hydroxylated monoclinic HfO2(-111), with 2.3 terminal OH and 2.3 bridging OH per nm², Hf atom (in HfI2; bonded to 2 I, and to 3 O of the surface) of the adsorbed product of the step O-H* + O-HfI3* → (O)2HfI2* + HI (earlier: HfI4 binds at O-H and loses I as HI), coverage 0.76 per nm²; r2SCAN ΔSCF on r2SCAN+rVV10 geometries (remark: its lab check passed, but had no case like this; its calibration, in a metal, may not carry over; the product may have lower forms; less sure for a transition metal in a compound); Hf 4f7/2 binding energy (referenced to the vacuum level of the adsorbate-free surface, calibrated to one measured line) 21.07 eV
α-cristobalite SiO2(101) slab with single (Q3) silanols at a coverage of 4.9 nm⁻², Hf atom (in Cl3H2HfO3Si; bonded to O and 3 Cl, and to O of the surface) of the adsorbed product of the step Si-O-H* + HfCl4 → Si-O-HfCl3* + HCl (earlier: SiCl4 binds at O-H and loses Cl as HCl, then H2O replaces the grafted group's Cl with OH, releasing HCl (three times)), 0.61 nm⁻² coverage; HSE06 ΔSCF on r2SCAN+rVV10 geometries (remark: its lab check passed, but had no case like this; its calibration, in a metal, may not carry over; the product may have lower forms; less sure for a transition metal in a compound); Hf 4f7/2 binding energy (referenced to the vacuum level of the adsorbate-free surface, calibrated to one measured line) 23.06 eV
H-terminated Si(100)-(2×1) (one H per dimer atom), Hf atom (in HfI3; bonded to 3 I, and to Si of the surface) of the adsorbed product of the step Si-H* + HfI4 → Si-HfI3* + HI, 0.85 nm⁻² coverage; r2SCAN ΔSCF on r2SCAN+rVV10 geometries (remark: its lab check passed, but had no case like this; its calibration, in a metal, may not carry over; the product may have lower forms; less sure, as electrons probably drifted into a level that the hole pulls down; less sure for a transition metal in a compound); Hf 4f7/2 binding energy (referenced to the vacuum level of the adsorbate-free surface, calibrated to one measured line) 21.36 eV
(0001) face of beta-Si3N4 bearing 6.0 NH2 and 6.0 NH species per square nanometre, Hf atom (in C6H18HfN3; bonded to 3 N, and to 2 N of the surface) of the adsorbed product of the step N-Hf(NEtMe)3* + NH3 → N-Hf(NH2)(NEtMe)2* + HNEtMe (earlier: Hf(NEtMe)4 binds at N-H and loses NEtMe as HNEtMe), 0.67 nm⁻² coverage; r2SCAN ΔSCF on r2SCAN+rVV10 geometries (remark: its lab check passed, but had no case like this; its calibration, in a metal, may not carry over; the product may have lower forms; less sure for a transition metal in a compound); Hf 4f7/2 binding energy (referenced to the vacuum level of the adsorbate-free surface, calibrated to one measured line) 19.15 eV
hydroxylated (111)-oriented MgO slab with 13.1 bridged OH groups per nm², Hf atom (in Cl3Hf; bonded to 3 Cl, and to 3 O of the surface) of the adsorbed product of the step O-H* + HfCl4 → O-HfCl3* + HCl, 1.09 nm⁻² coverage; r2SCAN ΔSCF on r2SCAN+rVV10 geometries (remark: its lab check passed, but had no case like this; its calibration, in a metal, may not carry over; the product may have lower forms; less sure for a transition metal in a compound); Hf 4f7/2 binding energy (referenced to the vacuum level of the adsorbate-free surface, calibrated to one measured line) 19.43 eV